Simulation summary

Within r2SCAN meta-GGA, Y3NiB7 [Cmcm] is found to have an interband ε_2 at 0.5 eV of 69, an interband ε_2 at 0.75 eV of 33, an interband ε_2 at 1 eV of 19, an interband ε_2 at 1.25 eV of 12, an interband ε_2 at 1.5 eV of 12 and an interband ε_2 at 2 eV of 13.
FeZn₂Ga intermetallic [I4/mmm] was studied in r2SCAN meta-GGA, where its interband ε_2 at 3 eV equals 22 and its interband ε_2 at 5 eV equals 11.
Within r2SCAN meta-GGA, Mn₂PtAl intermetallic [I-4m2] is found to have an interband ε_2 at 0.5 eV of 40, an interband ε_2 at 0.75 eV of 35, an interband ε_2 at 1 eV of 32, an interband ε_2 at 1.25 eV of 26, an interband ε_2 at 1.5 eV of 28 and an interband ε_2 at 2 eV of 27.
AuZnAl4 [P4/mmm] was studied in r2SCAN meta-GGA, where its interband ε_2 at 0.5 eV equals 78, its interband ε_2 at 0.75 eV equals 36, its interband ε_2 at 1 eV equals 14, its interband ε_2 at 1.25 eV equals 9.2, its interband ε_2 at 1.5 eV equals 7.8 and its interband ε_2 at 2 eV equals 14.
Within r2SCAN meta-GGA, CeTcAsN [P4/nmm] is found to have an interband ε_2 at 0.5 eV of 19, an interband ε_2 at 0.75 eV of 19, an interband ε_2 at 1 eV of 21, an interband ε_2 at 1.25 eV of 22, an interband ε_2 at 1.5 eV of 15 and an interband ε_2 at 2 eV of 16.
Within r2SCAN meta-GGA, ScCu4Al [F-43m] is found to have an interband ε_2 at 0.5 eV of 2.4, an interband ε_2 at 0.75 eV of 31, an interband ε_2 at 1 eV of 55, an interband ε_2 at 1.25 eV of 105, an interband ε_2 at 1.5 eV of 74 and an interband ε_2 at 2 eV of 23.
Within r2SCAN meta-GGA, MgCu₂Al intermetallic [Fm-3m] is found to have an interband ε_2 at 3 eV of 10 and an interband ε_2 at 5 eV of 4.7.
Within r2SCAN meta-GGA, NiRhIr [Imm2] is found to have an interband ε_2 at 0.5 eV of 220, an interband ε_2 at 0.75 eV of 134, an interband ε_2 at 1 eV of 94, an interband ε_2 at 1.25 eV of 72, an interband ε_2 at 1.5 eV of 57 and an interband ε_2 at 2 eV of 33.
Within r2SCAN meta-GGA, yttrium rhodium telluride (Y₇Rh₂Te₂) [Imm2] is found to have an interband ε_2 at 3 eV of 10 and an interband ε_2 at 5 eV of 7.4.
Sr₂CuIn₈ intermetallic [P4/mmm] was studied in r2SCAN meta-GGA, where its interband ε_2 at 3 eV equals 6.4 and its interband ε_2 at 5 eV equals 4.3.
Within r2SCAN meta-GGA, V₃FeRu₄ intermetallic [R-3m] is found to have an interband ε_2 at 0.5 eV of 76, an interband ε_2 at 0.75 eV of 47, an interband ε_2 at 1 eV of 41, an interband ε_2 at 1.25 eV of 47, an interband ε_2 at 1.5 eV of 48 and an interband ε_2 at 2 eV of 36.
Within r2SCAN meta-GGA, BaAg₂ intermetallic [I4₁/amd] is found to have an interband ε_2 at 0.5 eV of 38, an interband ε_2 at 0.75 eV of 32, an interband ε_2 at 1 eV of 21, an interband ε_2 at 1.25 eV of 20, an interband ε_2 at 1.5 eV of 22 and an interband ε_2 at 2 eV of 13.